Sr2HoSbO6 (No. 14); r²SCAN; mean Sr on-site force constant: 105 N/m; mean Ho on-site force constant: 282 N/m; mean Sb on-site force constant: 596 N/m; mean O on-site force constant: 187 N/m
AlB12C2 (No. 8); r²SCAN; mean Al on-site force constant: 275 N/m; mean B on-site force constant: 352 N/m; mean C on-site force constant: 472 N/m